Calculated properties

## SiO2(0001) (α-quartz, 9.7 geminal SiOH/nm²), etch step (*O)2SiCl2 + HCl(g) + H2O(g) → (*O)SiCl3 + *OH + H2O(g) (HCl breaking the Si-O back bond, with H2O as the proton's relay), 1.44 nm² cell
rev-vdW-DF2//r2SCAN+rVV10 results
remark: not checked against measurements
net energy change from isolated reactants to isolated products: 0.21 eV
ΔE (separated reactants → adsorbed products): -0.02 eV
E_des of the gaseous product: 0.22 eV

## SiH2Cl adsorbed on Co/Si-terminated CoSi(100) precovered with 2.6 acac per nm², 1.56 nm² cell, acac: acetylacetonate
RPBE//rev-vdW-DF2 results
remark: the same calculation in rev-vdW-DF2 missed its lab check on clean surfaces
formation energy w.r.t. SiH4(g) + HCl(g) + H2(g): -0.80 eV

## interstitial Tl in porous organosilicate glass (SiCOH) (methyl:Si ratio 2:3), mean over cells' lowest sites
HSE06 on r2SCAN geometries results
remark: not checked against measurements; the glass is a bond-switching model; inside a band
(+1/+2) thermodynamic transition level above the valence band edge: -0.32 eV

## TiC (Fm-3m), gallium diffusing by the vacancy mechanism, on C's site, paired with a vacancy of C
optB86b-vdW on r2SCAN geometries results
remark: the same calculation in r2SCAN missed its lab check
E_a for diffusion at constant c_v: 2.64 eV

## bare ZrO2(001) (monoclinic, rearranged, 11.2 HBr adsorbed per nm²), removal of one surface atom as H2O(g), 1.07 nm² cell
rev-vdW-DF2//r2SCAN+rVV10 results
remark: not checked against measurements; a rebuilt layer, which a real surface needn't reach; an upper bound
energy required for removal at the least strongly held site found, any ligands being taken from the surface: 1.37 eV

## α-AlF3(01-12) at its fivefold site, ligand transfer F* + BCl3 → Cl* + BFCl2, which hands Cl to a top Al atom (originally bonded to 5 F; already with 1 Cl in place of as many F), 1.92 nm² cell
r2SCAN+rVV10 results
remark: this method missed its lab check on barriers; no saddle was found; other bonds change too; the ligand ends on another atom
barrier height measured from the adsorbed state: 0.59 eV

## HfO2 on InGa3Zn2O8 (both amorphous), O atom (bonded to 1 H at 0.97 Å and 1 Ga at 1.88 Å with an angle of 107°; bonded to the added H; 6.2 Å into the amorphous InGa3Zn2O8 from the interface) at an O vacancy with added 2 H (charge +4; 6.2 Å into the amorphous InGa3Zn2O8 from the interface) in a stack
hybrid DFT (HSE06) results
remark: one small model of the interface; includes a wider rearrangement of the stack; atoms move off their sites; the passivant doesn't stay bonded at the defect
oxygen partial atomic charge (IAO scheme, ground state): -0.85 e

## hydroxylated monoclinic HfO2(-111) surface (2.3 terminal OH/nm², 2.3 bridging OH/nm²), O atom (in C2H6GaO; bonded to H and Ga, and to Hf of the surface) of the adsorbed product of the step O-GaEt2* + H2O → O-GaEt(OH)* + C2H6 (earlier: GaEt3 binds at O-H and loses Et as C2H6), coverage 0.76 per nm²
PBEsol ΔSCF on r2SCAN+rVV10 geometries results
remark: not checked against measurements; the product may have lower forms
E_B(O 1s) − E_B(O 1s of O bonded to 2 H in gas-phase H2O): -2.72 eV

## bixbyite In2O3, cadmium-for-indium substitution (Cd_In), on the In site with 6 O neighbours at a mean 2.19 Å, net spin 2 μB at charge +1 and 1 μB at charge 0
HISS + one-dimensional multiphonon theory with HSE06 coupling results
remark: the same atoms are lower as another defect; the carrier changes its orbital on the way; from an extrapolated curve; other routes probably dominate; such values missed their lab check badly, and real capture can be far faster
direct NMP electron capture cross section, 300 K, charge state +1: 1.6e-20 cm²

## CH2C(CH2)NCCH2(ads) → CH2CNCCH2(ads) + CH2(ads) on mixed-terminated (Co/Si) CoSi2(110)
rev-vdW-DF2 results
remark: not checked against measurements
reaction energy E_rxn, non-interacting separate adsorbates: -0.09 eV

## amorphous In-Ga-Zn oxide (In:Ga:Zn = 2:1:3), In atom (with a share of the trapped electrons; neighbours O at 2.07, 2.11, 2.21 and 2.64 Å; nearest metal In at 2.74 Å; 3.52 Å from the defect) at interstitial H (charge -1; as a hydroxyl; nearest metals Zn at 2.4 Å, Zn at 2.5 Å, Ga at 2.5 Å, In at 2.8 Å and Ga at 3.0 Å)
r2SCAN ΔSCF results
remark: not checked against measurements; a learned potential made the glass; metals trap two of the electrons, and in HSE06 such forms are almost never as stable as charge +1; includes a lasting rearrangement of the glass; without the cell's charged background, about 0.2 eV higher per unit of positive charge
In 3d BE shift vs. mean In BE of the defect-free film: -0.13 eV

## initially bare Mo(110), then modified (added H: 4.8 per nm²), recoil ejection of MoH from the surface, kick along the outward normal to the group MoH as a whole with ligands that it shared with its neighbours, which has 10 Mo-Mo, 1 Mo-H and 2 H-Mo bonds to the surface and whose Mo lies 1.10 Å below the highest atom, 0.84 nm² cell at 0 K
r2SCAN molecular dynamics results
remark: this method missed its lab check on differences between elements' cohesive energies; it passes close to another atom
threshold recoil energy (at which the Mo leaves as Mo): 7.75 eV

## Ni (Fm-3m), Pd on Ni's site next to a vacancy of Ni, in the lowest form on its migration path
DFT-PBEsol results
remark: a rival form or path lies close; the same calculation in RPBE missed its lab check
P_min, lowest principal value of the elastic dipole tensor P_ij (P > 0 for expansion): -0.5 eV
middle principal value of the elastic dipole tensor P_ij (positive = expands the crystal): 1.7 eV
elastic dipole tensor, max. principal value (> 0 for expansion): 2.4 eV

## oxygen interstitial (O_i) in amorphous In-Zn oxide with In:Zn = 1:3, mean over sites
HISS + transition-state theory with r2SCAN prefactors results
remark: a learned potential made the glass; not checked against measurements; it may sooner change its charge at most sites; a lower hop is often missed
log10 Γ for the lowest-barrier hop of the O–O bond onto a different pair of O, Γ in s⁻¹, q = 0, 100 °C: -10.9
log10 Γ for the lowest-barrier hop of the O–O bond onto a different pair of O, Γ in s⁻¹, q = 0, 250 °C: -4.0
log10 Γ for the lowest-barrier hop of the O–O bond onto a different pair of O, Γ in s⁻¹, q = 0, 400 °C: -0.2

## hafnon (HfSiO4), vacancy-titanium pair (V_O–Ti_Hf), charge -2, spin 1, about Cs symmetry
hybrid DFT (HSE06) results
integrated spin density summed over all Hf sites: 0.08 electrons
integrated spin density summed over all O sites: 0.21 electrons
integrated spin density summed over all Si sites: 0.06 electrons
integrated spin density summed over all Ti sites: 1.65 electrons

## TiN(001)/a-SiO2/TiN(001) MIM structure with 1.7 added oxygen atoms per nm², Ti vacancy (in the electrode's outer plane; nearest its centre are N at 2.1 Å, N at 2.2 Å and N at 2.2 Å) in a stack
PBEsol on r2SCAN geometries results
remark: atoms' shifts narrowly missed their lab check; one small model of the interface
initial-state N 1s binding energy shift due to the defect, for a single atom 2.1 Å from the defect centre: -0.65 eV
mean initial-state N 1s core-electron binding energy shift (ΔCEBE) induced by the defect on 2 atoms lying 2.2 Å from its centre: -0.59 eV
mean initial-state N 1s core-electron binding energy shift (ΔCEBE) induced by the defect on 2 atoms lying 2.3 Å from its centre: -0.53 eV
mean initial-state Ti 2p core-electron binding energy shift (ΔCEBE) induced by the defect on 3 atoms lying 2.8 Å from its centre: 0.11 eV
average initial-state Ti 2p BE shift due to the defect for the 3 atoms in the lower-valued of 2 groups 2.9 Å from its center: 0.07 eV
defect-induced ΔE_B(Ti 2p) (initial state, one atom 2.9 Å from the defect center, higher of 2 distinct values there): 0.11 eV